Compound  Functional  Lattice parameter a [Å]  Crystal density [g/cm3]  Mean nearest-neighbour distance [Å]  Shortest interatomic distance d_min [Å]  lab value
full-Heusler Ru2SiTi  r2SCAN meta-GGA  5.960  8.725  2.581  2.581  a = 5.96 Å (L2_1, powder, XRD Rietveld refinement)